Calculated properties

With one-shot HSE06 on r²SCAN+rVV10 orbitals and geometries, we obtain for an M-phase (P21/c) Hf₀.₅Zr₀.₅O₂ (1̄11) film with 6 layers of metal ions and vacuum on both sides (Sm-doped on Hf sites, 2 Sm and 1 O vacancy per 44 Å² cell, Hf and Zr alternating by plane, bare, dopants in the second cation layer) (remark: not checked against measurements; includes a move of the O vacancy to the surface) a solution energy (taking up bixbyite Sm2O3 and giving off monoclinic HfO2) of 0.288 eV per Sm.
With PBEsol on r²SCAN+rVV10 geometries, we obtain for a freestanding ZrO₂ membrane with (001) faces and 6 cation layers, derived from the polar oIII polymorph (Pca2_1) (polar direction [001], 1×2 periodicity, 2 each of OH⁻/H⁺ adsorbed on the positive/negative surface, 2 Zr-site Sm and 1 V_O, all per 53 Å² cell, dopants in the film's center) (remark: not checked against measurements; the doped film is only metastable; includes a rearrangement of a face) a solution energy (taking up bixbyite Sm2O3 and giving off monoclinic ZrO2) of -0.132 eV per Sm.